DFT results

When a defect pair of nitrogen on a lattice site and magnesium on a lattice site in cubic diamond (carbon) (charge 0, spin 1/2, about Cs symmetry, nucleus: C with 3 C at 1.48 to 1.49 Å and 1 Mg at 1.87 Å, with the most spin) is calculated with DD-PBE0 on HSE06 geometries, the isotropic HFCC for ¹³C is 60.7 MHz, the axial component b of the carbon-13 hyperfine tensor (A∥ = a + 2b) is 55.8 MHz and the atomic spin population (Voronoi partitioning) is 0.447 electrons. We ran PBEsol on HSE06 geometries on a defect pair of a carbon self-interstitial and vanadium at the silicon position in 4H-silicon carbide (4H polytype, charge +1, spin 1, on the quasi-cubic site of Si, about C3v symmetry, nucleus: C with 1 C at 1.32 Å and 1 V at 1.75 Å, part of the defect, 1.75 Å from the atom with the most spin) (remark: the ground state is unsure) and found that its isotropic HFCC for ¹³C is 0.97 MHz, its axial component b of the carbon-13 hyperfine tensor (A∥ = a + 2b) is -7.62 MHz and its atomic spin population (Voronoi partitioning) is 0.387 electrons.